Computed values

Compound, Space group, Case, Functional, DOS near E_F (about ±0.4 eV) [states/eV per atom], Strain energy [meV/atom], Tension-positive uniaxial stress [GPa]
orthorhombic AuCu₅, Pmmn, +0.75% uniaxial strain along [001], GGA-PBEsol, 0.299, 0.296, 1.139